With r²SCAN, we obtain for Cu$_2$ZnSiSSe$_3$ in P1 a unit-cell parameter a of 5.444 angstrom, a length of lattice vector b of 5.444 angstrom and a c lattice constant of 6.657 angstrom.
Calculations on Cd substituting for Ga (CdGa) (6-fold site) in Ga$_2$GeO$_5$ in Pnnm (site fraction 1/8) with GGA-PBEsol (remark: doubtful) yield a total magnetization of the cell of 0.500 μ_B and a maximum spin magnetic moment on a single atom of 0.113 μ_B.
Calculations on the neutral V_In defect in hexagonal InNb4SiC2 in P-6m2 (32-atom supercell) with HSE yield a N(E) within ~0.4 eV of E$_F$ of 0.366 states/eV per atom.
Calculations on a (010) film of SrRuSi2 (about 8 Å thick (on the ordered crystal's own axes), with Fe for the outermost Ru) with r²SCAN yield a computed VBM–CBM gap of 0.0 eV.
With r²SCAN, we obtain for As substituting for Se (AsSe) in TlAuSe in C2/m (site fraction 1/12) (remark: doubtful: the average over energy may be far from the value at the Fermi level itself, and can even change the other way) a N(E) within ~0.4 eV of E$_F$ of 0.141 states/eV per atom.
Calculations on Cu$_8$Si in I4/mmm with r²SCAN yield a N(E) within ~0.2 eV of E$_F$ of 0.274 states/eV per atom.
With rev-vdW-DF2, we obtain for In5Ga3S8 in Cm a hole eff. mass (directional harmonic avg.) of 0.273 m_e and a GaS–InS mixing energy (P63/mmc endmembers as reference) of 17.15 meV per atom.
Calculations on BaPbCa$_2$Te$_4$ in P4/mmm with HSE yield a unit-cell parameter a of 4.679 angstrom, a c lattice constant of 6.616 angstrom, a density ρ of 5.360 g cm⁻³, an average distance from each atom to its closest neighbor of 3.308 angstrom, an avg. distance from Ba to its 6 NNs of 3.308 angstrom and an avg. distance from Pb to its 6 NNs of 3.308 angstrom.
Calculations on Ag$_2$Sc$_2$CdInAl$_2$ in Cmmm with r2SCAN-L yield a N(E) within ~0.4 eV of E$_F$ of 0.623 states/eV per atom.
Calculations on Hf4Mn2Fe3Co3 in P-1 with HISS yield a net magnetization of 1.2 μ_B/atom.
Calculations on Ru substituting for Si (RuSi) in magnesium orthosilicate in Cmc2$_1$ (site fraction 1/6) with r2SCAN+D3(BJ)-ATM yield a total magnetization of the cell of 2 μ_B.
With r²SCAN, we obtain for V2MoRuCN in C2 a N(E) within ~0.4 eV of E$_F$ of 0.601 states/eV per atom and a Mo$_3$RuCN–V$_3$RuCN mixing energy (Imm2 endmembers as reference) of -8.959 meV per atom.
Calculations on HfFeGe in I4/mmm with r²SCAN yield an average volume per atom of 16 Å^3/atom.
With r²SCAN, we obtain for the Pt$_2$Cu(001) surface in Cmcm (d$_{slab}$ = 3.9 Å) a N(E) within ~0.2 eV of E$_F$ of 1.090 states/eV per atom.
Calculations on the InPd$_4$Sb$_3$(010) surface in Imm2 (d$_{slab}$ = 5.6 Å) with r²SCAN yield an E$_{surf}$ of 1.1 J/m^2.
With HISS, we obtain for a (100) thin film of La$_3$B$_2$N$_4$ (approximately 7 Å thick, with Y on the outermost La sites) (remark: doubtful: this k-mesh is coarse for a metal) a workfunction of 3.2 eV.
With HSEsol, we obtain for the HfTaSi(001) surface in I4/mmm (d$_{slab}$ = 21.7 Å) (remark: doubtful: it includes the strain energy of another functional's geometry) an E$_{surf}$ of 2.2 J/m^2.
With HSE, we obtain for In substituting for Ge (InGe) in Hf$_2$TiGeO$_8$ in Cmmm (site fraction 1/4) (remark: doubtful: a missing or small moment may come from starting with too little spin, or none) a computed max. energy gap near E$_F$ of 3.217 eV and a computed HOMO-LUMO energy gap ΔE$_{HL}$ of 0.000 eV.
With HISS, we obtain for Zr$_2$Ti$_2$PdAu in I$\bar{4}$m2 a N(E) within ~0.4 eV of E$_F$ of 0.474 states/eV per atom and a Zr$_4$PdAu–Ti$_4$PdAu mixing energy (P4/mmm endmembers as reference) of 47.53 meV per atom.
Calculations on the Mg$_2$HgZn$_2$Se$_5$(100) surface in I$\bar{4}$m2 (d$_{slab}$ = 4.1 Å) with SOGGA (remark: doubtful: it includes the strain energy of another functional's geometry) yield an E$_{surf}$ of 0.3 J/m^2.
With GGA-PBEsol, we obtain for Pd substituting for Y (PdY) (site 1 of 2) in cubic yttria in Ia$\bar{3}$ (site fraction 1/16) a unit-cell parameter a of 10.50 angstrom, an average distance from the impurity site to the 6 nearest atoms of 2.182 angstrom and a change in average atomic volume of -1.201 %.
Calculations on the IrRh$_2$CoAl$_4$(11$\bar{2}$0) surface in R$\bar{3}$m (d$_{slab}$ = 8.3 Å) with GGA-PBEsol yield an E$_{surf}$ of 2.2 J/m^2.
With r2SCAN+D3(BJ), we obtain for Ga$_4$Al$_3$P$_3$Sb$_4$ in R3m a ΔE$_f$ of -0.3 eV per atom.
With HSE, we obtain for a neutral vacancy on the Fe sublattice (VFe) (next to 1 Co and 11 Ni) in Fe$_3$CoNi$_8$ in Cmmm (24-atom host supercell) a N(E) within ~0.4 eV of E$_F$ of 0.224 states/eV per atom, a spin polarization ratio near the Fermi energy of -10.97 %, a total magnetization of the cell of 31.73 μ_B and a maximum spin magnetic moment on a single atom of 3.432 μ_B.